First-principles data

Crystal & Space group & System & Theory & Remark & ΔE$_{sub}$ [eV] \\
\hline
cubic Laves phase ZrCo$_{2}$ & - & La$_\text{Zr}$ center, 1 in 8 & TM & doubtful: it includes the strain energy of another functional's geometry & 1.5 \\
MgHfZn11 & P-1 & Cd substituting for Zn (site 5 of 7), 1 in 22 & GGA-PBEsol & - & 0.4 \\
B13C2 & R-3m & Ga substituting for B (next to 5 B and 1 C), 1 in 52 & HSE & - & 2.0 \\
trigonal ordered CdS$_{0.125}$Se$_{0.875}$ & P3m1, no. 156 & In$_\text{Cd}$ center (site 7 of 8), 1 in 24 & r²SCAN & - & 0.9 \\
orthorhombic LaCu$_{10}$In & Pmmm, no. 47 & Pd$_\text{Cu}$ center (site 3 of 5), 1 in 20 & MACE-MPA-0 (machine-learned potential) & - & -0.7 \\
monoclinic Sn$_{5}$Ge$_{2}$Si$_{5}$ & Pm, no. 6 & Pb$_\text{Sn}$ center (next to 1 Ge and 3 Sn), 1 in 10 & r²SCAN & - & 0.5 \\
trigonal WMo$_{2}$Se$_{2}$Te$_{4}$ & P3m1, no. 156 & P$_\text{Te}$ center (site 2 of 4), 1 in 28 & rVV10 & - & 0.4 \\
orthorhombic ordered CoAs$_{0.25}$Sb$_{0.75}$ & Pmm2, no. 25 & Sn$_\text{As}$ center, 1 in 4 & HSE & doubtful: it includes the strain energy of another functional's geometry & 0.4 \\